When Na2Ca6BiSbO12 (R-3) (on the lattice of Na2Sr6BiSbO12) is calculated with rSCAN, the calculated band gap is 1.99 eV.

When Al4Ga3P5As2 (R3m) is calculated with PBEsol, the volume is 21.0 Å³/atom.

We ran PBEsol on trigonal SnGe2Se3 (P-3m1, trigonal) and found that its volume is 23.0 Å³/atom.

When NiO2 (R-3m) (started as C2/m) is calculated with PBE+D3(BJ), the density is 4.930 g/cm³, the mean distance to the nearest neighbour is 1.880 Å, the lattice constant a is 2.818 Å, the lattice constant c is 13.33 Å and the shortest distance from Ni to another atom is 1.880 Å.

We ran PBEsol on monoclinic TiTaNb2N4 (P2/m, monoclinic) (2.5 GPa) and found that its calculated band gap is 0.00 eV.

When YNbO4 (P2/c) (-1.5% biaxial strain in the (010) plane) is calculated with PBE, the longest distance from O to its first shell of neighbours is 1.972 Å and the strain normal to the (010) plane is 1.560 %.

We ran PET-OMat-S (machine-learned potential) on Hf5Al2C3 (R-3m) and found that its elastic constant C44 is 100.5 GPa.

When MgCdSTe (P3m1) (+3% biaxial strain in the (0001) plane) is calculated with r2SCAN, the calculated smallest direct gap is 1.146 eV.

We ran PBEsol on orthorhombic Mn2FeNi9 (Cmmm, orthorhombic) ((001) biaxial strain, ε = -2%) and found that its lattice constant a is 4.849 Å, its lattice constant b is 14.56 Å, its lattice constant c is 3.584 Å, its density is 9.110 g/cm³, its mean distance to the nearest neighbour is 2.413 Å and its shortest distance from Ni to its first shell of neighbours is 2.404 Å.

We ran PBE on orthorhombic Re3Mn3In2C2 (Pmmm, orthorhombic) (remark: not the ground state) and found that its density of states within about 0.2 eV of the Fermi level is 0.773 states/eV per atom, its spin polarisation near the Fermi level is -3.52 % and its largest spin moment on one atom is 2.735 μB.

When hexagonal NbSn3Se8 (P-6m2, hexagonal) (under uniaxial strain of +2.4% in the [11-20] direction) is calculated with rev-vdW-DF2, the density of states within about 0.4 eV of the Fermi level is 0.464 states/eV per atom.

When orthorhombic ordered Sn0.5Ge0.5O2 (Cmmm, orthorhombic) ([010]–[001] shear strain: +0.75%) is calculated with PBE0@PBE, the calculated smallest direct gap is 3.071 eV.

When tetragonal LaRhGa3 (I4mm, tetragonal) is calculated with PBEsol, the volume is 19.5 Å³/atom.

When Zn3GeO4 (R3m) is calculated with rev-vdW-DF2, the volume is 12.5 Å³/atom.

We ran PBEsol on rhombohedral Co2PtNi2 (R-3m, rhombohedral) ((0001) biaxial strain, ε = +0.8%) (remark: doubtful) and found that its energy relative to the unstrained cell is 2.261 meV/atom.

We ran PBEsol on orthorhombic Ti2Mo2CN (Imm2, orthorhombic) ((100) biaxial strain, ε = +1.6%) and found that its longest distance from N to its first shell of neighbours is 2.136 Å and its strain normal to the (100) plane is -0.863 %.